Simulation summary

Crystal	Symmetry	Theory	Heat of formation [eV/atom]
K2Ca(SO4)2	R-3m	r²SCAN	-2.20
Pd$_2$PtZn$_8$ intermetallic	C2/m	r²SCAN	-0.36
strontium calcium gallium silicide (SrCa$_2$Ga$_2$Si$_2$)	Immm	r²SCAN	-0.61
CaPt$_3$In$_2$ intermetallic	P6/mmm	r²SCAN	-0.72